{"formula": "BaO6SnSrTi", "sg": "Pmmm, no. 47", "xc": "r2SCAN+rVV10", "remark": "doubtful: it includes the strain energy of another functional's geometry", "mixing enthalpy with respect to P4/mmm Ba2TiSnO6 and P4/mmm Sr2TiSnO6 [meV atom⁻¹]": 2.679}